crystal  case  functional  remark  result
Ruddlesden-Popper Sr2TiO4 with 1 La for Sr and 1 Na for Sr in 4 formula units  lowest arrangement found, stress-free, space group Cm, the ideal Ruddlesden-Popper cell's axes a ≤ b  PBEsol on r²SCAN+rVV10 geometries  this method missed its lab check  high-frequency dielectric constant along a 5.14; ε∞ along b 5.14; ε^∞_cc 4.75
pristine α-Al₂O₃(0001)  surface O atom (bonded to 2 Al, and to Mo of the adsorbate; 0.1 Å below the adsorbate-free surface's top heavy atom) beside the adsorbed product of the step MoCl5 → MoCl4* + Cl*, surface coverage 0.73 nm⁻²  r²SCAN ΔSCF on r²SCAN+rVV10 geometries  its lab check passed, but had no case like this; the product may have lower forms  O 1s core-electron binding energy (CEBE) from the adsorbate-free substrate's vacuum level on a scale anchored to one measured line 535.65 eV; O 1s binding energy shift relative to the substrate peak 0.31 eV; initial-state contribution to the O 1s core-level shift relative to the substrate peak 1.31 eV; screening component of the substrate-referenced oxygen 1s binding-energy shift -1.00 eV
product complex of the gas-phase reaction Si(CH3)3(NHSi(CH3)3) + HOSiH2OSiH2OH → Si(CH3)3(OSiH2OSiH2OH) + Si(CH3)3(NH2)  singlet; path: proton relay through the neighboring OH; second reactant: a molecular model of a pair of neighbouring silanols; surface modeled: silica  ωB97X-D3(BJ)  -  molar entropy at 298 K and 1 bar referenced to the isolated reactants -191.0 J/(mol K); Hirshfeld partial charge summed over the first reactant's atoms 0.20 e
MoH(O)₂Cl···SiH₃SiH₂Cl product complex formed by gas-phase ligand exchange between MoO₂Cl₂ and Si₂H₆  spin singlet  PW6B95-D3(BJ)//ωB97X-D3(BJ)  not checked against measurements  enthalpy at 298 K with respect to the infinitely separated reactants 22.7 kJ mol⁻¹
Y-terminated CrB-type YSi(010) with a flat, clean surface  cut with its top layer 0.68 Å above the next (Si) layer, primitive surface cell  r²SCAN  not checked against measurements  fraction of electrons reflected into a different band 0.12
H⁺ release from aqueous [Zn(HSO₄)(H₂O)₅]⁺ to form dissolved [Zn(SO₄)(H₂O)₅]  ligand, in any protonation state: sulfate  PBE0-D3(BJ)/SMD//B3LYP-D4 with no outer waters and a literature proton hydration energy  the same calculation in ωB97M-V/SMD missed its lab check; the method's mean absolute error on like measurements is 4.1 log units  pK_a at 25 °C -1.0
an isolated pair of neutral Be and Si atoms  lowest electronic state found, spin-unrestricted  scalar-relativistic r²SCAN  -  net number of unpaired spins at a separation of 0.6 Å 0.00; net number of unpaired spins at a separation of 0.7 Å 0.00; net number of unpaired spins at a separation of 0.8 Å 0.00; net number of unpaired spins at a separation of 0.9 Å 0.00; net number of unpaired spins at a separation of 1 Å 0.00; net number of unpaired spins at a separation of 1.1 Å 0.00
O-deficient site (V_O) with added N close to the a-SiO₂/a-InGaZnO₄ interface  0.8 angstroms inside the InGaZnO₄ (amorphous) from interface 1  HSE  one site in one model; the passivant doesn't stay bonded at the defect; its depth differs with its charge  total spin magnetic moment (q = +4) 1 μ_B; shortest bond length of the N atom, to O, charge state +4 1.126 Å; IAO-based partial atomic charge on N at total charge +4 0.15 e; maximum Hirshfeld spin moment on a single atom (N), charge state +4 0.52 μ_B